First-principles data

Formula & Symmetry & Case & Functional & Remark & Substitution energy [eV] \\
\hline
Sr2Au4ZnSi3 & C222 & Ge substituting for Si (5-fold site), 1 in 9 & HSE06 hybrid DFT & - & -0.10 \\
cubic Ba₃Ta₄O₁₂ & Im3̄m & Sb substitutional on Ta (Sb_Ta), substitution level 1/8 & r2SCAN+SOC & doubtful: it includes the strain energy of another functional's geometry & 5.36 \\
MoB3 & R-3m & Al substituting for B, 1 in 24 & PET-OMat-S (machine-learned potential) & - & 3.21 \\
trigonal Ta₂NbSiC₄ & P3m1 & Ge substitutional on C (Ge_C) (next to 1 Nb and 3 Ta), substitution level 1/16 & DFT (PBEsol) & - & 2.20 \\
orthorhombic IrNi₃Si₂ & Pmc2₁ & Fe substitutional on Ni (Fe_Ni) (next to 8 Ni and 5 Si), substitution level 1/12 & HSE06 hybrid DFT & - & 0.49 \\
cubic Ba₂RuIrGa₆ & Fm3̄m & Au substitutional on Ru (Au_Ru), substitution level 1/4 & HSE06 hybrid DFT & doubtful & 1.22 \\
cubic Mg₂Rh₆C & Fm3̄m & Ge substitutional on C (Ge_C), substitution level 1/4 & AM05 & doubtful: it includes the strain energy of another functional's geometry & 2.06 \\
Nb5W4 & I4/mmm & Zr substituting for Nb (8-fold site), 1 in 15 & HSE06 hybrid DFT & - & 0.68 \\
tetragonal MgSc₄Ag₅ & P4/mmm & Hf substitutional on Sc (Hf_Sc) (site 2 of 2), substitution level 1/16 & DFT (PBEsol) & - & 0.80 \\
rhombohedral Ti₂Mo₅ & R3̄m & vanadium substitutional on Mo (site 2 of 3), substitution level 1/20 & SevenNet-0 (machine-learned potential) & - & 0.20 \\
trigonal TiMnTe₄ & P3̄m1 & P substitutional on Te (P_Te) (next to 3 Ti), substitution level 1/16 & r2SCAN meta-GGA & doubtful: it includes the strain energy of another functional's geometry & 0.62 \\
hexagonal Zr₅Sn₃C & P6₃/mcm & In substitutional on Sn (In_Sn), substitution level 1/12 & r2SCAN+rVV10+SOC & doubtful: it includes the strain energy of another functional's geometry & 0.65 \\
rhombohedral InFeB₂O₆ & R3̄ & Zn substitutional on In (Zn_In), substitution level 1/4 & vdW-DF & not the ground state; doubtful: it includes the strain energy of another functional's geometry & 1.30 \\
Cu3Nb2O8 & P-1 & B substituting for Cu (site 1 of 2), 1 in 6 & r2SCAN meta-GGA & not the ground state & -2.89 \\
ZrTe & P-6m2 & Cl substituting for Te, 1 in 18 & DFT-LDA & doubtful: it includes the strain energy of another functional's geometry & 0.43 \\
hexagonal Nb₄InGaB₂ & P6̄m2 & Cd substitutional on In (Cd_In), substitution level 1/4 & HSE06 hybrid DFT & doubtful: it includes the strain energy of another functional's geometry & 0.72 \\
tetragonal Y₅Ag & P4/mmm & Ta substitutional on Y (Ta_Y) (site 1 of 3), substitution level 1/20 & r2SCAN+SOC & doubtful & 1.28 \\
baddeleyite-type TiO2 & P21/c & Fe substituting for Ti, 1 in 16 & r2SCAN+rVV10 & - & 6.66 \\
CaMgGe & Pnma & P substituting for Ge, 1 in 8 & r2SCAN meta-GGA & - & -0.56 \\
Ni5SnGe & P4/mmm & As substituting for Ge, 1 in 4 & r2SCAN+SOC & - & -0.37 \\
rhombohedral BaTiO₃ & - & Lu substitutional on Ba (Lu_Ba), substitution level 1/9 & DFT (PBEsol) & - & 0.21 \\
tetragonal Y₂Pd₂In & P4/mbm & Li substitutional on Pd (Li_Pd), substitution level 1/12 & r2SCAN meta-GGA & - & 1.66 \\
NbMoAlC & P63mc & Cr substituting for Mo, 1 in 8 & HSE06 hybrid DFT & - & 1.44 \\
tetragonal HfTiSb & P4/nmm & Bi substitutional on Sb (Bi_Sb), substitution level 1/8 & DFT (PBEsol) & - & 1.15 \\
monoclinic Ag₂CO₃ & P2₁/m & Au substitutional on Ag (Au_Ag), substitution level 1/12 & DFT (PBEsol) & - & 0.55 \\
tetragonal Y₂Pd₉Te & P4/mmm & Sc substitutional on Y (Sc_Y), substitution level 1/4 & DFT (PBEsol) & - & 0.02 \\
rhombohedral Zr₃Pt₄ & R3̄ & Pd substitutional on Pt (Pd_Pt) (site 1 of 3), substitution level 1/16 & PET-OMat-S (machine-learned potential) & - & 0.44 \\
trigonal In₂CuAu₃Sn₃ & P3m1 & Mg substitutional on In (Mg_In) (4-fold site), substitution level 1/8 & r2SCAN meta-GGA & doubtful & -0.74 \\
orthorhombic ordered Mg₀.₅Cd₀.₅Se & Pmc2₁ & In substitutional on Cd (In_Cd), substitution level 1/8 & HSE06 hybrid DFT & doubtful: it includes the strain energy of another functional's geometry & 1.34 \\
Hf5ZrC4N2 & P3m1 & S substituting for C (site 1 of 4), 1 in 16 & DFT (PBEsol) & - & 0.76 \\
tetragonal MnN & - & Cu substitutional on Mn (Cu_Mn), substitution level 1/16 & DFT (PBEsol) & - & 2.07 \\
orthorhombic Pb₃O₄ & Pbam & Pt substitutional on Pb (Pt_Pb) (site 2 of 2), substitution level 1/12 & r2SCAN meta-GGA & - & 2.51 \\